Calculated properties

[r²SCAN+U] MnGeO3 ilmenite: density ρ = 5.57 g/cm³, E_hull (compound itself excluded from the hull) = -11 meV atom⁻¹ [measured: MnGeO3 (orthopyroxene, Pbca): density 4.777 g/cm³ (calculated from lattice constants, X-ray diffraction)]
[r2SCAN] hexagonal YZnSi (P63/mmc): density ρ = 5.17 g/cm³, E_hull (compound itself excluded from the hull) = 8 meV atom⁻¹, energy of cohesion = 4.14 eV atom⁻¹, Fermi-level density of states = 0.44 per eV per atom
[r2SCAN] rhombohedral Ge2Se3 (R-3m): density ρ = 5.53 g/cm³, E_hull (compound itself excluded from the hull) = 109 meV atom⁻¹, energy of cohesion = 3.24 eV atom⁻¹, Fermi-level density of states = 0.47 per eV per atom
[r2SCAN] rhombohedral MgHf3N4 (R-3m): density ρ = 11.22 g/cm³, E_hull (compound itself excluded from the hull) = 52 meV atom⁻¹, energy of cohesion = 6.77 eV atom⁻¹, Fermi-level density of states = 0.20 per eV per atom
[r2SCAN] tetragonal AcGe2 (I41/amd): density ρ = 7.86 g/cm³, E_hull (compound itself excluded from the hull) = -16 meV atom⁻¹, energy of cohesion = 4.47 eV atom⁻¹, Fermi-level density of states = 0.39 per eV per atom
[r2SCAN] trigonal Sc3As2S (P-3m1): density ρ = 4.47 g/cm³, E_hull (compound itself excluded from the hull) = 11 meV atom⁻¹, energy of cohesion = 5.24 eV atom⁻¹, Fermi-level density of states = 0.29 per eV per atom
[r2SCAN] MgNiF6 (R-3): density ρ = 3.73 g/cm³, E_hull (compound itself excluded from the hull) = -83 meV atom⁻¹, energy of cohesion = 3.96 eV atom⁻¹
[r²SCAN+U] tetragonal LiTlNiF6 (P42nm): density ρ = 5.75 g/cm³, E_hull (compound itself excluded from the hull) = 27 meV atom⁻¹
[r2SCAN] tetragonal ZrMo2Al4 (I4/mmm): density ρ = 5.65 g/cm³, E_hull (compound itself excluded from the hull) = 33 meV atom⁻¹, Fermi-level density of states = 0.46 per eV per atom
[r²SCAN+rVV10] monoclinic ZrSe3 (P21/m): density ρ = 5.66 g/cm³, E_hull (compound itself excluded from the hull) = -62 meV atom⁻¹, energy of cohesion = 4.76 eV atom⁻¹
[r²SCAN+U] monoclinic ZnFe2Sb2O8(OH)2 (P21/c): density ρ = 4.75 g/cm³, E_hull (compound itself excluded from the hull) = 174 meV atom⁻¹
[r2SCAN] tetragonal Hf4Os5Al (P4/mmm): density ρ = 17.14 g/cm³, E_hull (compound itself excluded from the hull) = 9 meV atom⁻¹, energy of cohesion = 7.67 eV atom⁻¹, Fermi-level density of states = 0.18 per eV per atom
[r2SCAN] Pd5Al2 (Cccm): density ρ = 9.43 g/cm³, E_hull (compound itself excluded from the hull) = 52 meV atom⁻¹, energy of cohesion = 4.63 eV atom⁻¹, Fermi-level density of states = 0.27 per eV per atom
[r2SCAN] rhombohedral Y5Zr3N8 (R-3m): density ρ = 6.39 g/cm³, E_hull (compound itself excluded from the hull) = 4 meV atom⁻¹, energy of cohesion = 6.72 eV atom⁻¹, Fermi-level density of states = 0.21 per eV per atom
[r²SCAN+U] monoclinic Ni2Ge3O8 (C2/m): density ρ = 5.79 g/cm³, E_hull (compound itself excluded from the hull) = 78 meV atom⁻¹
[r²SCAN+rVV10] rhombohedral CrGeSe3 (R-3): density ρ = 5.32 g/cm³, E_hull (compound itself excluded from the hull) = -21 meV atom⁻¹, energy of cohesion = 3.75 eV atom⁻¹
[r2SCAN] monoclinic Cd2Mn3O8 (C2/m): density ρ = 5.90 g/cm³, E_hull (compound itself excluded from the hull) = -39 meV atom⁻¹, energy of cohesion = 4.51 eV atom⁻¹
[r2SCAN] tetragonal Sc4CoPd3 (P4/mmm): density ρ = 6.69 g/cm³, E_hull (compound itself excluded from the hull) = 7 meV atom⁻¹, energy of cohesion = 4.90 eV atom⁻¹, Fermi-level density of states = 0.51 per eV per atom
[r2SCAN] rhombohedral Mn7F16 (R-3): density ρ = 3.67 g/cm³, E_hull (compound itself excluded from the hull) = 27 meV atom⁻¹, energy of cohesion = 4.45 eV atom⁻¹
[r²SCAN+rVV10] orthorhombic Sc2TeSe2 (Fddd): density ρ = 4.81 g/cm³, E_hull (compound itself excluded from the hull) = 16 meV atom⁻¹, energy of cohesion = 5.05 eV atom⁻¹
[r2SCAN] hexagonal Sc3SiN2 (P63/mmc): density ρ = 3.83 g/cm³, E_hull (compound itself excluded from the hull) = 98 meV atom⁻¹, energy of cohesion = 6.03 eV atom⁻¹, Fermi-level density of states = 0.18 per eV per atom
[r2SCAN] Tm2MgC (R-3m): density ρ = 6.94 g/cm³, E_hull (compound itself excluded from the hull) = 7 meV atom⁻¹, Fermi-level density of states = 0.50 per eV per atom
[r2SCAN] rhombohedral Zr3N (R-3c): density ρ = 6.55 g/cm³, E_hull (compound itself excluded from the hull) = 13 meV atom⁻¹, energy of cohesion = 6.48 eV atom⁻¹, Fermi-level density of states = 0.78 per eV per atom
[r²SCAN+rVV10] tetragonal CdZn4Te5 (I-4m2): density ρ = 5.73 g/cm³, E_hull (compound itself excluded from the hull) = 7 meV atom⁻¹, energy of cohesion = 2.58 eV atom⁻¹